Task: estimate the r2SCAN meta-GGA result for La4InSnO in Cmcm.
Answer: Bader partial charge averaged over La sites 1.33 e, Bader partial charge averaged over In sites -1.90 e, Bader partial charge averaged over Sn sites -2.00 e and Bader partial charge averaged over O sites -1.44 e

Task: estimate the r2SCAN meta-GGA result for ScHf2Zr3 in P-62m.
Answer: Bader partial charge averaged over Sc sites 1.22 e, Bader partial charge averaged over Hf sites -0.63 e and Bader partial charge averaged over Zr sites 0.04 e

Task: estimate the r2SCAN meta-GGA result for Ga$_2$Ni$_2$Zr in P4/nmm.
Answer: Bader partial charge averaged over Zr sites 1.68 e, Bader partial charge averaged over Ni sites -0.71 e and Bader partial charge averaged over Ga sites -0.12 e

Task: estimate the r2SCAN meta-GGA result for In$_2$SrY$_2$ in P4/mbm.
Answer: Bader partial charge averaged over Sr sites 1.10 e, Bader partial charge averaged over Y sites 1.31 e and Bader partial charge averaged over In sites -1.86 e

Q: What does r2SCAN meta-GGA give for LiAgPd2F6 in R3?
A: The Bader partial charge averaged over Li sites is 0.93 e, the Bader partial charge averaged over Ag sites is 0.78 e, the Bader partial charge averaged over Pd sites is 1.30 e and the Bader partial charge averaged over F sites is -0.72 e.

Task: estimate the r2SCAN meta-GGA result for AgRh$_2$Sn$_4$ in R$\bar{3}$m.
Answer: Bader partial charge averaged over Rh sites -0.93 e, Bader partial charge averaged over Ag sites -0.20 e and Bader partial charge averaged over Sn sites 0.51 e

Q: What does r2SCAN meta-GGA give for MgO$_6$TiW in P$\bar{3}$1c?
A: The Bader partial charge averaged over Mg sites is 1.79 e, the Bader partial charge averaged over Ti sites is 2.33 e, the Bader partial charge averaged over W sites is 3.14 e and the Bader partial charge averaged over O sites is -1.21 e.

Q: What does r2SCAN meta-GGA give for Ge$_4$IrPt$_3$Sr$_2$ in P$\bar{4}$m2?
A: The Bader partial charge averaged over Sr sites is 1.42 e, the Bader partial charge averaged over Ir sites is -0.76 e, the Bader partial charge averaged over Pt sites is -1.11 e and the Bader partial charge averaged over Ge sites is 0.31 e.

Q: What does r2SCAN+rVV10 give for Cl$_8$KPb$_2$Sb in P2/m?
A: The Bader partial charge averaged over K sites is 0.86 e, the Bader partial charge averaged over Pb sites is 1.35 e, the Bader partial charge averaged over Sb sites is 1.73 e and the Bader partial charge averaged over Cl sites is -0.66 e.

Task: estimate the r2SCAN meta-GGA result for Ga$_2$PdZr$_2$ in P4/mbm.
Answer: Bader partial charge averaged over Zr sites 1.42 e, Bader partial charge averaged over Pd sites -1.21 e and Bader partial charge averaged over Ga sites -0.81 e

Task: estimate the r2SCAN meta-GGA result for CCoFeGe$_2$La$_2$ in Cm.
Answer: Bader partial charge averaged over La sites 1.54 e, Bader partial charge averaged over Fe sites 0.16 e, Bader partial charge averaged over Co sites -0.08 e, Bader partial charge averaged over Ge sites -0.91 e and Bader partial charge averaged over C sites -1.35 e

Q: What does r2SCAN meta-GGA give for Mg4CuAg3 in P4/mmm?
A: The Bader partial charge averaged over Mg sites is 1.55 e, the Bader partial charge averaged over Cu sites is -1.62 e and the Bader partial charge averaged over Ag sites is -1.53 e.

Task: estimate the r2SCAN meta-GGA result for Ge$_2$Ir$_2$La in P4/nmm.
Answer: Bader partial charge averaged over La sites 1.64 e, Bader partial charge averaged over Ir sites -1.09 e and Bader partial charge averaged over Ge sites 0.27 e

Task: estimate the r2SCAN meta-GGA result for AsCuLaO in P4/nmm.
Answer: Bader partial charge averaged over La sites 2.00 e, Bader partial charge averaged over Cu sites 0.18 e, Bader partial charge averaged over As sites -0.84 e and Bader partial charge averaged over O sites -1.35 e

Q: What does r2SCAN+rVV10 give for K3CrS3 in C2/m?
A: The Bader partial charge averaged over K sites is 0.81 e, the Bader partial charge averaged over Cr sites is 1.29 e and the Bader partial charge averaged over S sites is -1.24 e.

Q: What does r2SCAN meta-GGA give for SrPdSbO6 in P312?
A: The Bader partial charge averaged over Sr sites is 1.71 e, the Bader partial charge averaged over Pd sites is 1.62 e, the Bader partial charge averaged over Sb sites is 3.02 e and the Bader partial charge averaged over O sites is -1.06 e.

Q: What does r2SCAN meta-GGA give for Fe$_3$W in P4/mmm?
A: The Bader partial charge averaged over W sites is 0.21 e and the Bader partial charge averaged over Fe sites is -0.07 e.

Q: What does r2SCAN+rVV10 give for C14H14Cu2I2N4 in C2/c?
A: The Bader partial charge averaged over Cu sites is 0.56 e, the Bader partial charge averaged over C sites is 0.29 e, the Bader partial charge averaged over N sites is -1.29 e, the Bader partial charge averaged over H sites is 0.07 e and the Bader partial charge averaged over I sites is -0.52 e.

Q: What does r2SCAN+U+rVV10 give for AgBr$_4$V in C2/c?
A: The Bader partial charge averaged over Ag sites is 0.55 e, the Bader partial charge averaged over V sites is 1.61 e and the Bader partial charge averaged over Br sites is -0.54 e.

Task: estimate the r2SCAN meta-GGA result for GaNTiV in P$\bar{3}$m1.
Answer: Bader partial charge averaged over Ti sites 1.44 e, Bader partial charge averaged over V sites 1.20 e, Bader partial charge averaged over Ga sites -0.82 e and Bader partial charge averaged over N sites -1.82 e

Task: estimate the r2SCAN meta-GGA result for IrNi$_3$ in C2/m.
Answer: Bader partial charge averaged over Ni sites 0.15 e and Bader partial charge averaged over Ir sites -0.46 e

Task: estimate the r2SCAN meta-GGA result for Al$_4$CoLa in Cmcm.
Answer: Bader partial charge averaged over La sites 1.21 e, Bader partial charge averaged over Co sites -3.58 e and Bader partial charge averaged over Al sites 0.59 e

Q: What does r2SCAN meta-GGA give for Pd3In2S2 in R-3m?
A: The Bader partial charge averaged over Pd sites is -0.14 e, the Bader partial charge averaged over In sites is 0.81 e and the Bader partial charge averaged over S sites is -0.60 e.

Q: What does r2SCAN+rVV10 give for C18H7F5 in C2/c?
A: The Bader partial charge averaged over C sites is 0.16 e, the Bader partial charge averaged over H sites is 0.07 e and the Bader partial charge averaged over F sites is -0.67 e.

Q: What does r2SCAN meta-GGA give for trigonal Tl3AgBe2F8 in P-3m1, No. 164?
A: The Bader partial charge averaged over Tl sites is 0.89 e, the Bader partial charge averaged over Ag sites is 0.79 e, the Bader partial charge averaged over Be sites is 1.78 e and the Bader partial charge averaged over F sites is -0.88 e.

Q: What does r2SCAN meta-GGA give for Cr$_2$Ir$_3$Os$_3$ in Pm?
A: The Bader partial charge averaged over Cr sites is 1.02 e, the Bader partial charge averaged over Os sites is -0.14 e and the Bader partial charge averaged over Ir sites is -0.54 e.

Task: estimate the r2SCAN meta-GGA result for Al$_2$CaO$_6$Si in C2.
Answer: Bader partial charge averaged over Ca sites 1.62 e, Bader partial charge averaged over Al sites 2.58 e, Bader partial charge averaged over Si sites 3.32 e and Bader partial charge averaged over O sites -1.69 e

Task: estimate the r2SCAN meta-GGA result for Sr2Pd6GeBi in C2/m.
Answer: Bader partial charge averaged over Sr sites 1.46 e, Bader partial charge averaged over Pd sites -0.51 e, Bader partial charge averaged over Ge sites 0.23 e and Bader partial charge averaged over Bi sites -0.08 e

Task: estimate the r2SCAN+rVV10 result for HI$_2$Np in Cm.
Answer: Bader partial charge averaged over Np sites 1.76 e, Bader partial charge averaged over H sites -0.60 e and Bader partial charge averaged over I sites -0.58 e

Q: What does r2SCAN+rVV10 give for CuFrS$_3$Yb in Cmcm?
A: The Bader partial charge averaged over Fr sites is 0.83 e, the Bader partial charge averaged over Yb sites is 1.81 e, the Bader partial charge averaged over Cu sites is 0.60 e and the Bader partial charge averaged over S sites is -1.08 e.

Q: What does r2SCAN meta-GGA give for Cu5ZnGe in Cmmm?
A: The Bader partial charge averaged over Cu sites is -0.04 e, the Bader partial charge averaged over Zn sites is 0.25 e and the Bader partial charge averaged over Ge sites is -0.07 e.

Q: What does r2SCAN+rVV10 give for C$_8$H$_{13}$NO$_3$ in P$\bar{1}$?
A: The Bader partial charge averaged over C sites is 0.36 e, the Bader partial charge averaged over H sites is 0.08 e, the Bader partial charge averaged over O sites is -1.09 e and the Bader partial charge averaged over N sites is -0.71 e.